Relaxed structures from a DFT study of Cu on Zn's site at the Se core of the 30° Shockley partial in ZnSe (F-43m)

They can include metastable forms and reference structures, such as a clean host or a free molecule. Learned potentials proposed many of the starting structures, and made any amorphous part.

The defect in the dipole's cell (CuSe288Zn287, charge +1, net moment 2 μB), relaxed in r2SCAN:
576
Lattice="21.4935 -19.6491 0.9503 20.2659 19.6491 -1.1305 0 0 16.0278" pbc="T T T"
Se 11.008 9.386 -0.541
Zn 27.234 10.249 -0.522
Se 27.233 12.68 -0.483
Se 15.678 6.116 -0.369
Zn 24.95 6.97 -0.411
Se 17.985 9.385 -0.376
Se 24.933 9.409 -0.429
Zn 13.33 10.185 -0.435
Zn 20.298 10.208 -0.374
Se 13.358 12.662 -0.435
Se 20.315 12.663 -0.352
Zn 15.688 13.463 -0.362
Zn 22.63 13.496 -0.384
Zn 22.714 3.684 -0.267
Se 22.658 6.129 -0.348
Zn 17.991 6.926 -0.34
Se 22.673 15.948 -0.312
Zn 18.078 16.76 -0.267
Se 25.241 -0.425 -0.07
Zn 20.593 0.406 -0.089
Zn 27.486 0.463 -0.095
Zn 13.689 0.415 -0.047
Se 16.153 -3.693 0.136
Zn 18.444 -2.866 0.078
Zn 25.424 -2.883 0.119
Se 30.204 -3.626 0.23
Se 13.915 -6.97 0.328
Zn 30.187 -6.13 0.322
Zn 11.542 -2.89 0.282
Zn 9.287 -6.176 0.531
Se 9.273 -3.754 0.594
Zn 32.557 -2.916 0.573
Se 37.236 -3.72 0.662
Zn 4.726 -2.856 0.756
Se 39.699 -0.427 0.81
Se 4.844 -0.404 0.898
Se 32.771 -0.419 0.856
Zn 37.419 0.415 0.857
Zn 9.385 0.35 0.967
Zn 2.563 0.431 0.969
Se 37.587 2.863 1.058
Zn 5.124 3.684 1.191
Zn 33.083 3.791 1.202
Se 9.845 2.771 1.313
Se 33.067 6.206 1.269
Zn 30.742 0.666 1.403
Zn 7.523 6.904 1.391
Se 30.754 3.032 1.452
Se 12.164 6.017 1.527
Zn 28.408 7.024 1.458
Se 28.405 9.448 1.469
Zn 26.083 13.499 1.536
Cu 12.155 3.532 1.616
Se 26.127 6.156 1.588
Zn 14.446 6.888 1.618
Se 14.494 9.367 1.573
Se 21.464 9.394 1.627
Zn 16.811 10.184 1.624
Zn 23.77 10.225 1.582
Se 16.841 12.65 1.641
Se 23.773 12.669 1.61
Se 16.944 2.851 1.733
Se 23.892 2.855 1.745
Zn 19.243 3.67 1.749
Zn 26.155 3.722 1.662
Se 19.18 6.121 1.666
Zn 21.483 6.945 1.654
Zn 19.162 13.475 1.656
Se 19.216 15.934 1.727
Zn 21.54 16.776 1.704
Se 14.862 -0.436 1.949
Se 21.773 -0.42 1.929
Se 28.706 -0.409 1.934
Zn 17.135 0.405 1.912
Zn 24.055 0.412 1.914
Se 24.262 -16.766 2.107
Zn 19.646 -15.945 2.133
Se 19.623 -3.683 2.089
Se 26.637 -3.675 2.144
Zn 14.972 -2.88 2.133
Zn 21.924 -2.871 2.08
Se 19.704 -13.494 2.206
Se 26.665 -13.502 2.223
Zn 22.028 -12.671 2.186
Se 22.043 -10.215 2.207
Zn 17.415 -9.392 2.244
Zn 24.365 -9.408 2.223
Se 17.382 -6.949 2.222
Se 24.354 -6.944 2.188
Zn 26.675 -6.15 2.233
Zn 19.688 -6.133 2.174
Zn 28.96 -2.897 2.19
Zn 15.124 -12.646 2.29
Se 29.022 -10.258 2.313
Se 15.104 -10.213 2.325
Se 31.354 -6.949 2.346
Zn 12.746 -6.148 2.334
Se 12.697 -3.722 2.284
Zn 31.342 -9.438 2.397
Zn 10.457 -9.4 2.477
Se 10.443 -6.975 2.522
Zn 33.691 -6.18 2.513
Se 33.737 -3.697 2.58
Zn 8.147 -2.884 2.611
Se 5.834 -3.714 2.741
Zn 36.091 -2.903 2.668
Se 36.241 -0.435 2.848
Zn 40.866 0.42 2.822
Se 8.26 -0.502 2.879
Zn 6.036 0.4 2.923
Zn 33.995 0.461 2.882
Se 1.392 -0.414 2.955
Zn 36.48 3.715 3.074
Se 6.297 2.849 3.188
Se 34.154 2.887 3.184
Zn 8.708 3.527 3.349
Zn 31.909 7.018 3.29
Se 8.687 6.039 3.394
Se 29.588 6.231 3.448
Zn 29.552 3.823 3.472
Zn 11.011 6.888 3.486
Se 11.006 9.377 3.463
Zn 27.235 10.249 3.486
Se 27.232 12.679 3.525
Se 13.435 2.81 3.587
Se 15.682 6.105 3.622
Zn 24.952 6.971 3.596
Se 17.986 9.383 3.629
Se 24.934 9.41 3.578
Zn 13.33 10.183 3.563
Zn 20.299 10.207 3.632
Se 13.357 12.66 3.571
Zn 15.687 13.462 3.643
Zn 22.63 13.495 3.623
Se 27.33 2.888 3.671
Zn 15.724 3.64 3.72
Zn 22.719 3.685 3.741
Se 22.66 6.13 3.659
Zn 17.991 6.923 3.661
Se 20.315 12.662 3.655
Se 22.672 15.946 3.695
Zn 18.079 16.76 3.739
Se 20.432 2.853 3.765
Se 11.411 -0.52 3.914
Se 18.312 -0.419 3.929
Se 25.24 -0.425 3.936
Zn 13.644 0.38 3.923
Zn 20.597 0.407 3.919
Zn 27.485 0.463 3.912
Se 20.778 -16.776 4.128
Zn 23.111 -15.945 4.112
Se 16.151 -3.69 4.142
Se 23.115 -3.683 4.098
Zn 18.443 -2.866 4.084
Zn 25.424 -2.884 4.127
Se 23.176 -13.488 4.187
Zn 18.567 -12.665 4.218
Zn 25.507 -12.68 4.217
Se 18.568 -10.217 4.243
Se 25.53 -10.214 4.232
Zn 20.884 -9.401 4.211
Se 20.86 -6.947 4.182
Zn 16.212 -6.133 4.227
Zn 23.173 -6.142 4.183
Se 30.204 -3.624 4.238
Se 16.248 -13.493 4.282
Zn 13.942 -9.398 4.337
Zn 27.861 -9.42 4.297
Se 13.913 -6.965 4.329
Se 27.864 -6.94 4.252
Zn 30.188 -6.128 4.33
Zn 11.551 -2.876 4.323
Se 11.626 -10.207 4.463
Zn 9.281 -6.16 4.545
Se 9.266 -3.742 4.61
Zn 32.557 -2.915 4.581
Se 37.236 -3.72 4.668
Zn 4.725 -2.862 4.766
Se 39.702 -0.426 4.816
Se 4.827 -0.407 4.902
Se 32.77 -0.418 4.863
Zn 37.421 0.415 4.865
Zn 2.551 0.433 4.967
Se 37.589 2.863 5.065
Zn 5.126 3.688 5.182
Zn 33.082 3.792 5.209
Se 33.066 6.207 5.276
Zn 30.74 0.667 5.41
Se 9.917 2.783 5.428
Zn 7.52 6.917 5.361
Se 30.753 3.032 5.459
Se 12.189 6.1 5.529
Zn 28.409 7.024 5.466
Se 28.405 9.447 5.476
Zn 26.088 13.506 5.542
Zn 12.229 3.629 5.557
Se 26.128 6.156 5.596
Zn 14.507 6.91 5.612
Se 14.501 9.38 5.577
Se 21.465 9.396 5.634
Zn 16.82 10.192 5.629
Zn 23.771 10.228 5.589
Se 16.843 12.656 5.647
Se 23.777 12.674 5.617
Se 16.951 2.85 5.737
Zn 26.156 3.722 5.67
Se 19.181 6.123 5.672
Zn 21.484 6.947 5.66
Zn 19.165 13.479 5.662
Se 19.216 15.937 5.734
Zn 21.54 16.779 5.711
Zn 10.299 0.328 5.826
Se 23.893 2.856 5.754
Zn 19.248 3.671 5.756
Se 14.851 -0.431 5.947
Se 21.775 -0.42 5.938
Se 28.705 -0.409 5.941
Zn 17.13 0.402 5.915
Zn 24.056 0.413 5.922
Se 24.264 -16.765 6.108
Zn 19.647 -15.944 6.14
Se 19.622 -3.682 6.097
Zn 14.982 -2.87 6.144
Zn 21.924 -2.871 6.087
Se 19.705 -13.494 6.214
Se 26.665 -13.499 6.218
Zn 22.029 -12.671 6.195
Se 22.044 -10.215 6.215
Zn 24.366 -9.409 6.232
Se 17.382 -6.948 6.229
Se 24.354 -6.944 6.196
Zn 26.675 -6.152 6.243
Zn 19.688 -6.132 6.181
Se 26.637 -3.676 6.153
Zn 28.959 -2.896 6.198
Zn 15.123 -12.644 6.297
Se 29.021 -10.251 6.308
Se 15.102 -10.211 6.331
Zn 17.414 -9.392 6.251
Zn 12.751 -6.162 6.345
Se 12.712 -3.736 6.298
Zn 31.344 -9.443 6.402
Se 31.355 -6.952 6.353
Zn 10.458 -9.405 6.483
Se 10.446 -6.981 6.524
Zn 33.691 -6.181 6.52
Se 33.737 -3.699 6.586
Zn 8.157 -2.871 6.643
Se 5.843 -3.704 6.749
Zn 36.091 -2.904 6.675
Zn 40.869 0.42 6.83
Se 8.212 -0.442 6.859
Se 36.24 -0.436 6.853
Zn 5.979 0.459 6.906
Zn 33.995 0.46 6.888
Se 1.397 -0.411 6.964
Zn 36.48 3.715 7.08
Se 6.287 2.891 7.193
Se 34.154 2.887 7.19
Zn 31.909 7.019 7.298
Zn 8.679 3.651 7.352
Se 8.671 6.117 7.391
Zn 29.552 3.823 7.479
Se 29.589 6.231 7.456
Zn 11.009 6.895 7.521
Se 11.011 9.381 7.473
Zn 27.236 10.251 7.492
Se 27.235 12.682 7.531
Se 13.446 2.841 7.628
Se 15.69 6.118 7.636
Zn 24.952 6.972 7.603
Se 17.988 9.388 7.637
Se 24.935 9.411 7.585
Zn 13.334 10.185 7.574
Zn 20.301 10.21 7.639
Se 13.358 12.66 7.579
Zn 22.63 13.497 7.63
Se 27.33 2.888 7.679
Zn 15.753 3.661 7.719
Zn 22.719 3.685 7.75
Se 22.66 6.131 7.666
Zn 18.002 6.93 7.67
Se 20.315 12.664 7.661
Zn 15.688 13.462 7.651
Se 22.671 15.948 7.701
Zn 18.078 16.76 7.746
Se 20.432 2.854 7.774
Se 18.31 -0.418 7.935
Se 25.24 -0.424 7.944
Zn 13.713 0.411 7.949
Zn 20.596 0.408 7.925
Zn 27.485 0.463 7.92
Se 11.467 -0.466 7.966
Se 20.782 -16.776 8.134
Zn 23.117 -15.946 8.119
Se 23.114 -3.681 8.105
Zn 18.445 -2.865 8.093
Zn 25.423 -2.882 8.134
Se 23.181 -13.489 8.193
Zn 18.566 -12.664 8.224
Zn 25.516 -12.687 8.226
Se 25.533 -10.22 8.239
Zn 20.882 -9.399 8.218
Se 20.859 -6.945 8.189
Zn 16.214 -6.133 8.235
Zn 23.172 -6.14 8.19
Se 16.154 -3.69 8.152
Se 30.204 -3.627 8.244
Se 16.247 -13.492 8.288
Se 18.567 -10.216 8.25
Zn 13.942 -9.4 8.346
Zn 27.865 -9.433 8.307
Se 13.916 -6.969 8.341
Se 27.866 -6.949 8.259
Zn 30.187 -6.131 8.336
Zn 11.546 -2.881 8.297
Se 11.626 -10.206 8.472
Zn 9.289 -6.171 8.546
Se 9.277 -3.748 8.611
Zn 32.557 -2.916 8.588
Se 37.236 -3.72 8.675
Zn 4.724 -2.857 8.769
Se 39.699 -0.427 8.821
Se 4.838 -0.404 8.906
Se 32.771 -0.419 8.871
Zn 37.419 0.415 8.87
Zn 9.401 0.332 8.999
Zn 2.559 0.431 8.981
Se 37.588 2.863 9.07
Zn 5.126 3.683 9.205
Zn 33.083 3.791 9.216
Se 33.067 6.206 9.283
Zn 30.742 0.666 9.417
Se 9.818 2.779 9.366
Zn 7.521 6.905 9.407
Se 30.754 3.031 9.466
Se 12.166 6.053 9.546
Zn 28.408 7.025 9.473
Se 28.406 9.449 9.483
Zn 26.082 13.497 9.549
Zn 12.18 3.557 9.595
Se 26.127 6.157 9.603
Zn 14.483 6.89 9.626
Se 14.493 9.365 9.586
Se 21.463 9.394 9.641
Zn 16.813 10.184 9.637
Zn 23.769 10.224 9.596
Se 23.772 12.668 9.624
Se 16.946 2.853 9.747
Zn 26.154 3.722 9.678
Se 19.182 6.123 9.681
Zn 21.485 6.945 9.668
Se 16.84 12.649 9.655
Zn 19.161 13.475 9.67
Se 19.214 15.934 9.741
Zn 21.538 16.775 9.718
Se 23.89 2.856 9.763
Zn 19.246 3.672 9.765
Se 21.773 -0.419 9.946
Se 28.706 -0.409 9.948
Zn 17.142 0.406 9.927
Zn 24.055 0.413 9.93
Se 14.865 -0.425 9.966
Se 24.263 -16.766 10.119
Zn 19.646 -15.945 10.144
Se 19.622 -3.681 10.106
Zn 14.973 -2.872 10.147
Zn 21.924 -2.87 10.095
Se 19.705 -13.494 10.218
Se 26.666 -13.503 10.236
Zn 22.029 -12.671 10.199
Se 22.043 -10.215 10.22
Zn 24.365 -9.408 10.236
Se 17.381 -6.946 10.238
Se 24.354 -6.944 10.201
Zn 26.675 -6.151 10.246
Zn 19.688 -6.132 10.189
Se 26.637 -3.675 10.158
Zn 28.96 -2.897 10.204
Zn 15.124 -12.645 10.304
Se 29.021 -10.259 10.326
Se 15.104 -10.213 10.339
Zn 17.415 -9.39 10.259
Zn 12.748 -6.145 10.347
Se 12.699 -3.719 10.298
Zn 31.342 -9.443 10.412
Se 31.355 -6.953 10.36
Zn 10.458 -9.399 10.491
Se 10.445 -6.973 10.536
Zn 33.691 -6.182 10.527
Se 33.737 -3.699 10.593
Zn 8.138 -2.88 10.626
Zn 36.091 -2.904 10.682
Se 5.829 -3.716 10.755
Zn 40.864 0.42 10.835
Se 8.244 -0.499 10.896
Se 36.242 -0.436 10.861
Zn 6.019 0.393 10.938
Zn 33.996 0.46 10.895
Se 1.389 -0.414 10.967
Zn 36.481 3.715 11.087
Se 6.274 2.846 11.212
Se 34.155 2.887 11.198
Zn 31.91 7.018 11.304
Zn 8.669 3.525 11.392
Se 8.675 6.039 11.415
Zn 29.552 3.823 11.486
Se 29.589 6.23 11.462
Zn 10.993 6.882 11.533
Se 11.005 9.37 11.479
Zn 27.234 10.248 11.5
Se 27.231 12.678 11.539
Se 15.681 6.107 11.642
Zn 24.95 6.97 11.611
Se 17.984 9.382 11.644
Se 24.933 9.409 11.592
Zn 13.329 10.179 11.582
Zn 20.298 10.206 11.646
Se 13.356 12.656 11.585
Zn 22.627 13.493 11.637
Se 13.416 2.814 11.659
Se 27.331 2.887 11.685
Zn 15.722 3.646 11.724
Se 22.657 6.13 11.675
Zn 17.994 6.924 11.676
Se 20.313 12.661 11.668
Zn 15.686 13.46 11.658
Se 22.667 15.944 11.709
Se 20.423 2.854 11.786
Zn 22.713 3.685 11.759
Zn 18.078 16.759 11.753
Se 11.404 -0.524 11.923
Se 18.309 -0.415 11.949
Zn 13.63 0.353 11.943
Zn 20.596 0.408 11.936
Zn 27.486 0.463 11.926
Se 25.241 -0.426 11.95
Se 20.775 -16.776 12.14
Zn 23.108 -15.945 12.122
Se 23.115 -3.683 12.112
Zn 18.441 -2.864 12.1
Zn 25.425 -2.884 12.141
Se 23.175 -13.488 12.199
Zn 18.568 -12.666 12.231
Zn 25.506 -12.679 12.231
Se 25.53 -10.214 12.245
Zn 20.884 -9.401 12.225
Se 20.861 -6.947 12.195
Zn 16.211 -6.128 12.243
Zn 23.174 -6.142 12.197
Se 16.148 -3.683 12.159
Se 16.249 -13.493 12.295
Se 18.568 -10.218 12.257
Zn 27.86 -9.42 12.311
Se 13.914 -6.965 12.342
Se 27.864 -6.94 12.265
Zn 30.188 -6.129 12.343
Se 30.204 -3.625 12.251
Zn 11.549 -2.878 12.337
Zn 13.942 -9.397 12.35
Se 11.627 -10.207 12.477
Zn 9.28 -6.159 12.558
Se 9.262 -3.742 12.621
Zn 32.557 -2.915 12.594
Se 37.235 -3.721 12.682
Zn 4.72 -2.865 12.78
Se 39.702 -0.427 12.831
Se 4.814 -0.41 12.918
Se 32.771 -0.418 12.877
Zn 37.421 0.414 12.879
Zn 2.542 0.432 12.982
Se 37.588 2.862 13.079
Zn 5.105 3.69 13.198
Zn 33.083 3.792 13.223
Se 33.066 6.207 13.29
Zn 30.741 0.667 13.424
Zn 7.514 6.92 13.386
Se 9.896 2.781 13.454
Se 30.754 3.032 13.473
Zn 28.408 7.023 13.48
Se 28.405 9.446 13.49
Zn 12.2 3.627 13.634
Se 12.18 6.099 13.561
Se 26.127 6.155 13.61
Zn 14.499 6.907 13.637
Se 14.499 9.378 13.595
Se 21.462 9.394 13.648
Zn 16.817 10.19 13.645
Zn 23.769 10.226 13.603
Se 23.775 12.671 13.631
Zn 26.086 13.504 13.555
Zn 26.155 3.721 13.684
Se 19.174 6.121 13.689
Zn 21.479 6.944 13.676
Se 16.842 12.654 13.662
Zn 19.163 13.477 13.677
Se 19.216 15.936 13.749
Zn 21.54 16.778 13.726
Zn 10.294 0.325 13.838
Se 16.919 2.854 13.762
Se 23.892 2.855 13.768
Zn 19.226 3.669 13.775
Zn 17.122 0.406 13.932
Zn 24.056 0.411 13.936
Se 14.84 -0.421 13.972
Se 21.775 -0.421 13.952
Se 28.706 -0.409 13.955
Se 24.249 -16.766 14.123
Se 19.622 -3.683 14.111
Zn 21.924 -2.872 14.101
Zn 19.647 -15.945 14.154
Se 19.706 -13.495 14.227
Se 26.659 -13.496 14.234
Zn 22.03 -12.673 14.208
Se 22.044 -10.216 14.229
Zn 24.366 -9.409 14.246
Se 17.382 -6.948 14.241
Se 24.355 -6.945 14.21
Zn 19.688 -6.133 14.195
Se 26.638 -3.676 14.166
Zn 14.976 -2.866 14.163
Zn 28.96 -2.897 14.211
Zn 15.123 -12.644 14.31
Se 15.103 -10.211 14.344
Se 29.018 -10.248 14.323
Zn 17.415 -9.392 14.264
Zn 26.676 -6.152 14.257
Se 12.71 -3.74 14.311
Zn 31.342 -9.442 14.418
Se 31.355 -6.952 14.365
Zn 12.752 -6.166 14.359
Zn 10.458 -9.406 14.496
Se 10.445 -6.982 14.537
Zn 33.691 -6.181 14.534
Se 33.737 -3.699 14.6
Zn 8.153 -2.873 14.654
Zn 36.091 -2.904 14.689
Se 5.84 -3.706 14.763
Zn 40.868 0.419 14.847
Se 8.201 -0.445 14.863
Se 36.241 -0.436 14.868
Zn 5.97 0.46 14.917
Zn 33.995 0.46 14.902
Se 1.395 -0.412 14.982
Zn 36.48 3.715 15.094
Se 6.27 2.891 15.203
Se 34.154 2.887 15.205
Zn 31.909 7.019 15.312
Zn 8.658 3.648 15.382
Se 8.67 6.118 15.406
Zn 29.552 3.822 15.493
Se 29.589 6.23 15.47
Zn 11.015 6.896 15.572
Se 13.397 2.839 15.707
Se 27.331 2.887 15.692
Se 20.426 2.852 15.785
Zn 15.712 3.659 15.757
Se 18.306 -0.418 15.947
Se 11.454 -0.481 15.978
Se 20.777 -16.777 16.15
Zn 23.111 -15.945 16.136
Se 23.115 -3.683 16.118
Se 23.178 -13.489 16.209
Zn 18.567 -12.665 16.238
Zn 25.513 -12.686 16.242
Zn 20.883 -9.401 16.231
Se 20.86 -6.947 16.202
Zn 16.213 -6.135 16.247
Zn 23.173 -6.142 16.204
Se 16.248 -13.492 16.302
Se 18.567 -10.217 16.263
Se 25.532 -10.219 16.255
Zn 27.865 -9.432 16.323
Se 27.866 -6.947 16.274
Zn 13.942 -9.402 16.36
Se 11.625 -10.207 16.486
